| formula | symmetry | functional | ΔE_mix vs. F-43m BeTe and F-43m BeSe [meV per atom] |
|---|---|---|---|
| Be4TeSe3 | P-43m | GFN1-xTB (tight binding) | 36.10 |
| Be4 Se1 Te3 | P-43m, No. 215 | PET-MAD-S 1.6 (machine-learned potential) | 25.29 |